Simulation summary

the isolated neutral I–Bi diatomic system (lowest electronic state found, head-on collision, by centre-of-mass energy) was studied in scalar-relativistic MP2 (remark: not checked against measurements), where its distance of closest approach at 300 eV equals 1.063 Å.
Within scalar-relativistic LDA, an isolated pair of neutral P and Au atoms (lowest electronic state found, head-on collision, by centre-of-mass energy) (remark: not checked against measurements) is found to have a distance of closest approach at 1000 eV of 0.587 Å and a distance of closest approach at 3000 eV of 0.4121 Å.
the isolated neutral Sc–I diatomic system (lowest electronic state found, head-on collision, by centre-of-mass energy) was studied in scalar-relativistic MP2 (remark: not checked against measurements), where its distance of closest approach at 1000 eV equals 0.611 Å.
the isolated neutral C–Ru diatomic system (lowest electronic state found, head-on collision, by centre-of-mass energy) was studied in scalar-relativistic MP2 (remark: not checked against measurements), where its distance of closest approach at 3 eV equals 1.172 Å, its distance of closest approach at 10 eV equals 1.096 Å, its distance of closest approach at 30 eV equals 0.972 Å, its distance of closest approach at 100 eV equals 0.793 Å, its distance of closest approach at 300 eV equals 0.606 Å and its distance of closest approach at 1000 eV equals 0.4027 Å.
Within scalar-relativistic CCSD(T), the isolated neutral Ne–Ga diatomic system (lowest electronic state found, head-on collision, by centre-of-mass energy) (remark: not checked against measurements) is found to have a distance of closest approach at 1 eV of 1.977 Å, a distance of closest approach at 3 eV of 1.647 Å, a distance of closest approach at 10 eV of 1.338 Å, a distance of closest approach at 30 eV of 1.099 Å, a distance of closest approach at 100 eV of 0.860 Å and a distance of closest approach at 1000 eV of 0.4239 Å.
Within scalar-relativistic r2SCAN, the isolated neutral H–Sr diatomic system (lowest electronic state found, head-on collision, by centre-of-mass energy) (remark: not checked against measurements) is found to have a distance of closest approach at 1000 eV of 0.1773 Å and a distance of closest approach at 3000 eV of 0.0933 Å.
an isolated pair of neutral Mn and Rh atoms (lowest electronic state found, head-on collision, by centre-of-mass energy) was studied in scalar-relativistic Hartree-Fock (remark: not checked against measurements), where its distance of closest approach at 3 eV equals 1.945 Å, its distance of closest approach at 10 eV equals 1.607 Å, its distance of closest approach at 30 eV equals 1.309 Å, its distance of closest approach at 100 eV equals 1.027 Å, its distance of closest approach at 300 eV equals 0.806 Å and its distance of closest approach at 1000 eV equals 0.601 Å.
an isolated pair of neutral Cl and Pb atoms (lowest electronic state found, head-on collision, by centre-of-mass energy) was studied in scalar-relativistic LDA (remark: not checked against measurements; lacks spin-orbit coupling, which matters here), where its distance of closest approach at 1 eV equals 1.820 Å, its distance of closest approach at 3 eV equals 1.755 Å, its distance of closest approach at 10 eV equals 1.610 Å, its distance of closest approach at 30 eV equals 1.401 Å and its distance of closest approach at 100 eV equals 1.117 Å.
an isolated pair of neutral Ne and Hg atoms (lowest electronic state found, head-on collision, by centre-of-mass energy) was studied in scalar-relativistic PBE0 (remark: not checked against measurements), where its distance of closest approach at 1000 eV equals 0.533 Å and its distance of closest approach at 3000 eV equals 0.3639 Å.
Within scalar-relativistic LDA, the isolated neutral O–P diatomic system (lowest electronic state found, head-on collision, by centre-of-mass energy) (remark: not checked against measurements) is found to have a distance of closest approach at 1 eV of 1.115 Å, a distance of closest approach at 3 eV of 1.089 Å, a distance of closest approach at 10 eV of 1.022 Å, a distance of closest approach at 30 eV of 0.909 Å, a distance of closest approach at 100 eV of 0.732 Å and a distance of closest approach at 300 eV of 0.510 Å.
the isolated neutral C–S diatomic system (lowest electronic state found, head-on collision, by centre-of-mass energy) was studied in scalar-relativistic r2SCAN (remark: not checked against measurements), where its distance of closest approach at 1 eV equals 1.156 Å, its distance of closest approach at 3 eV equals 1.127 Å, its distance of closest approach at 10 eV equals 1.050 Å, its distance of closest approach at 30 eV equals 0.923 Å, its distance of closest approach at 100 eV equals 0.712 Å and its distance of closest approach at 300 eV equals 0.4827 Å.
the isolated neutral Ga–Pb diatomic system (lowest electronic state found, head-on collision, by centre-of-mass energy) was studied in scalar-relativistic MP2 (remark: not checked against measurements; lacks spin-orbit coupling, which matters here), where its distance of closest approach at 1 eV equals 2.009 Å, its distance of closest approach at 3 eV equals 1.883 Å, its distance of closest approach at 10 eV equals 1.663 Å, its distance of closest approach at 30 eV equals 1.427 Å and its distance of closest approach at 100 eV equals 1.162 Å.
the isolated neutral Na–Mn diatomic system (lowest electronic state found, head-on collision, by centre-of-mass energy) was studied in scalar-relativistic MP2 (remark: not checked against measurements), where its distance of closest approach at 1 eV equals 2.292 Å, its distance of closest approach at 10 eV equals 1.449 Å, its distance of closest approach at 30 eV equals 1.151 Å, its distance of closest approach at 100 eV equals 0.862 Å, its distance of closest approach at 300 eV equals 0.612 Å and its distance of closest approach at 1000 eV equals 0.4135 Å.
an isolated pair of neutral Fe and Ir atoms (lowest electronic state found, head-on collision, by centre-of-mass energy) was studied in scalar-relativistic CCSD(T) (remark: not checked against measurements; lacks spin-orbit coupling, which matters here), where its distance of closest approach at 1 eV equals 1.732 Å, its distance of closest approach at 3 eV equals 1.649 Å, its distance of closest approach at 10 eV equals 1.494 Å, its distance of closest approach at 30 eV equals 1.289 Å and its distance of closest approach at 100 eV equals 1.064 Å.
the isolated neutral Ar–Ge diatomic system (lowest electronic state found, head-on collision, by centre-of-mass energy) was studied in scalar-relativistic LDA (remark: not checked against measurements), where its distance of closest approach at 1000 eV equals 0.517 Å and its distance of closest approach at 3000 eV equals 0.3444 Å.
Within scalar-relativistic MP2, the isolated neutral Cu–Ba diatomic system (lowest electronic state found, head-on collision, by centre-of-mass energy) (remark: not checked against measurements; less sure, as one determinant describes the pair poorly) is found to have a distance of closest approach at 3 eV of 1.869 Å, a distance of closest approach at 10 eV of 1.626 Å, a distance of closest approach at 30 eV of 1.377 Å and a distance of closest approach at 100 eV of 1.102 Å.
the isolated neutral S–La diatomic system (lowest electronic state found, head-on collision, by centre-of-mass energy) was studied in scalar-relativistic r2SCAN (remark: not checked against measurements; r2SCAN's free La atom has a configuration that isn't the lowest in CCSD(T)), where its distance of closest approach at 1 eV equals 1.774 Å, its distance of closest approach at 3 eV equals 1.722 Å, its distance of closest approach at 10 eV equals 1.595 Å, its distance of closest approach at 30 eV equals 1.397 Å and its distance of closest approach at 100 eV equals 1.119 Å.
Within scalar-relativistic MP2, the isolated neutral Ge–Ru diatomic system (lowest electronic state found, head-on collision, by centre-of-mass energy) (remark: not checked against measurements; far from CCSD(T), as second order isn't enough) is found to have a distance of closest approach at 1 eV of 1.672 Å, a distance of closest approach at 3 eV of 1.623 Å and a distance of closest approach at 10 eV of 1.501 Å.
an isolated pair of neutral Zn and Os atoms (lowest electronic state found, head-on collision, by centre-of-mass energy) was studied in scalar-relativistic r2SCAN (remark: not checked against measurements), where its distance of closest approach at 300 eV equals 0.877 Å, its distance of closest approach at 1000 eV equals 0.658 Å and its distance of closest approach at 3000 eV equals 0.4848 Å.
the isolated neutral Ne–Cu diatomic system (lowest electronic state found, head-on collision, by centre-of-mass energy) was studied in scalar-relativistic ωB97M-V (remark: not checked against measurements), where its distance of closest approach at 1000 eV equals 0.4126 Å and its distance of closest approach at 3000 eV equals 0.270 Å.
a system of two uncharged Ti atoms in free space (lowest electronic state found, head-on collision, by centre-of-mass energy) was studied in scalar-relativistic r2SCAN (remark: not checked against measurements), where its distance of closest approach at 300 eV equals 0.695 Å, its distance of closest approach at 1000 eV equals 0.4897 Å and its distance of closest approach at 3000 eV equals 0.3281 Å.
Within scalar-relativistic Hartree-Fock, the isolated neutral Sn–Ba diatomic system (lowest electronic state found, head-on collision, by centre-of-mass energy) (remark: not checked against measurements) is found to have a distance of closest approach at 1 eV of 2.575 Å, a distance of closest approach at 3 eV of 2.375 Å, a distance of closest approach at 10 eV of 1.990 Å, a distance of closest approach at 30 eV of 1.661 Å, a distance of closest approach at 100 eV of 1.306 Å and a distance of closest approach at 300 eV of 1.019 Å.
Within scalar-relativistic r2SCAN, the isolated neutral He–I diatomic system (lowest electronic state found, head-on collision, by centre-of-mass energy) (remark: not checked against measurements) is found to have a distance of closest approach at 1000 eV of 0.290 Å and a distance of closest approach at 3000 eV of 0.1662 Å.
Within scalar-relativistic LDA, an isolated pair of neutral Co and Zr atoms (lowest electronic state found, head-on collision, by centre-of-mass energy) (remark: not checked against measurements) is found to have a distance of closest approach at 1 eV of 1.460 Å, a distance of closest approach at 3 eV of 1.423 Å, a distance of closest approach at 10 eV of 1.332 Å, a distance of closest approach at 30 eV of 1.190 Å, a distance of closest approach at 100 eV of 0.986 Å and a distance of closest approach at 300 eV of 0.792 Å.
Within scalar-relativistic r2SCAN, the isolated neutral O–Pd diatomic system (lowest electronic state found, head-on collision, by centre-of-mass energy) (remark: not checked against measurements) is found to have a distance of closest approach at 1000 eV of 0.4507 Å and a distance of closest approach at 3000 eV of 0.2929 Å.
Within scalar-relativistic CCSD(T), an isolated pair of neutral B and W atoms (lowest electronic state found, head-on collision, by centre-of-mass energy) (remark: not checked against measurements; lacks spin-orbit coupling, which matters here) is found to have a distance of closest approach at 1 eV of 1.464 Å, a distance of closest approach at 3 eV of 1.392 Å, a distance of closest approach at 10 eV of 1.248 Å, a distance of closest approach at 30 eV of 1.053 Å, a distance of closest approach at 100 eV of 0.820 Å and a distance of closest approach at 300 eV of 0.614 Å.
the isolated neutral Ar–As diatomic system (lowest electronic state found, head-on collision, by centre-of-mass energy) was studied in scalar-relativistic LDA (remark: not checked against measurements), where its distance of closest approach at 1 eV equals 2.376 Å, its distance of closest approach at 3 eV equals 1.895 Å, its distance of closest approach at 10 eV equals 1.573 Å, its distance of closest approach at 30 eV equals 1.306 Å, its distance of closest approach at 100 eV equals 1.015 Å and its distance of closest approach at 300 eV equals 0.748 Å.
the isolated neutral Y–Au diatomic system (lowest electronic state found, head-on collision, by centre-of-mass energy) was studied in scalar-relativistic PBE0 (remark: not checked against measurements), where its distance of closest approach at 1000 eV equals 0.722 Å and its distance of closest approach at 3000 eV equals 0.527 Å.
the isolated neutral Br–Kr diatomic system (lowest electronic state found, head-on collision, by centre-of-mass energy) was studied in scalar-relativistic LDA (remark: not checked against measurements), where its distance of closest approach at 1000 eV equals 0.619 Å and its distance of closest approach at 3000 eV equals 0.4342 Å.
Within scalar-relativistic r2SCAN, the isolated neutral Te–La diatomic system (lowest electronic state found, head-on collision, by centre-of-mass energy) (remark: not checked against measurements; r2SCAN's free La atom has a configuration that isn't the lowest in CCSD(T)) is found to have a distance of closest approach at 1 eV of 2.124 Å, a distance of closest approach at 3 eV of 2.056 Å, a distance of closest approach at 10 eV of 1.895 Å, a distance of closest approach at 30 eV of 1.650 Å and a distance of closest approach at 100 eV of 1.320 Å.
Within scalar-relativistic PBE0, the isolated neutral Mg–Ir diatomic system (lowest electronic state found, head-on collision, by centre-of-mass energy) (remark: not checked against measurements; lacks spin-orbit coupling, which matters here) is found to have a distance of closest approach at 1 eV of 1.859 Å, a distance of closest approach at 3 eV of 1.741 Å, a distance of closest approach at 10 eV of 1.530 Å, a distance of closest approach at 30 eV of 1.281 Å and a distance of closest approach at 100 eV of 1.013 Å.
Within scalar-relativistic Hartree-Fock, the isolated neutral Ni–Te diatomic system (lowest electronic state found, head-on collision, by centre-of-mass energy) (remark: not checked against measurements) is found to have a distance of closest approach at 1000 eV of 0.627 Å and a distance of closest approach at 3000 eV of 0.4518 Å.